First-principles data

formula  system  method  remark  result
slab model of the orthorhombic Pca21 Hf0.5Zr0.5O2 (001) surface (free-standing, 6 cation layers)  polar c axis, alternating Hf/Zr planes, (1×2) surface cell, 1 O²⁻ added to the positive face and as many removed from the negative face per 53 Å²  r2SCAN+rVV10  not checked against measurements; it may have no barrier to the lower form; only metastable  mean nearest-neighbor cation–anion distance in cation layer 1 from the polarization's positive face 2.039 Å; mean nearest-neighbor cation–anion distance in cation layer 2 from the polarization's positive face 2.135 Å; mean nearest-neighbor cation–anion distance in cation layer 3 from the polarization's positive face 2.148 Å; mean nearest-neighbor cation–anion distance in cation layer 4 from the polarization's positive face 2.137 Å; mean nearest-neighbor cation–anion distance in cation layer 5 from the polarization's positive face 2.137 Å; mean nearest-neighbor cation–anion distance in cation layer 6 from the polarization's positive face 2.047 Å
a free-standing (111) film of 8 cation layers cut from cubic P-43m ZrO2  bare, held to its symmetry  r2SCAN+rVV10  not checked against measurements; keeps its phase only while its symmetry is held  ⟨d_bond⟩ in cation layer 1 from the higher-E_vac face 2.182 Å; ⟨d_bond⟩ in cation layer 2 from the higher-E_vac face 2.177 Å; ⟨d_bond⟩ in cation layer 3 from the higher-E_vac face 2.179 Å; ⟨d_bond⟩ in cation layer 4 from the higher-E_vac face 2.178 Å; ⟨d_bond⟩ in cation layer 5 from the higher-E_vac face 2.178 Å; ⟨d_bond⟩ in cation layer 6 from the higher-E_vac face 2.180 Å
slab model of the orthorhombic Pca21 HfO2 (011) surface (free-standing, 4 cation layers)  polar direction [001], 1×2 periodicity, 1 O²⁻ relocated per 74 Å² cell (negative face → positive face, by as-cleaved polarity)  r2SCAN+rVV10  not checked against measurements; the film left that phase as it relaxed, and what it became depends on the search  mean nearest-neighbor cation–anion distance in cation layer 1 from the polarization's positive face 2.080 Å; mean nearest-neighbor cation–anion distance in cation layer 2 from the polarization's positive face 2.111 Å; mean nearest-neighbor cation–anion distance in cation layer 3 from the polarization's positive face 2.104 Å; mean nearest-neighbor cation–anion distance in cation layer 4 from the polarization's positive face 2.057 Å
free-standing α-PbO2-type (Pbcn) TiO2(100) slab with 10 cation layers  indexed with a = 4.5 Å, b = 5.5 Å, c = 4.9 Å, no adsorbates  r2SCAN+rVV10  not checked against measurements  average nearest-neighbour bond length in cation plane 1 counted inwards from the surface (mean of upper and lower faces) 1.864 Å; average nearest-neighbour bond length in cation plane 2 counted inwards from the surface (mean of upper and lower faces) 1.943 Å; average nearest-neighbour bond length in cation plane 3 counted inwards from the surface (mean of upper and lower faces) 1.943 Å; average nearest-neighbour bond length in cation plane 4 counted inwards from the surface (mean of upper and lower faces) 1.941 Å; average nearest-neighbour bond length in cation plane 5 counted inwards from the surface (mean of upper and lower faces) 1.941 Å
a free-standing (100) film of 4 cation layers cut from β (C2/m) Ga2O3  indexed on a 12.2 × 3.0 × 5.8 Å cell, bare  r2SCAN+rVV10  not checked against measurements  average nearest-neighbour bond length in cation plane 1 counted inwards from the surface (mean of upper and lower faces) 1.919 Å; average nearest-neighbour bond length in cation plane 2 counted inwards from the surface (mean of upper and lower faces) 1.930 Å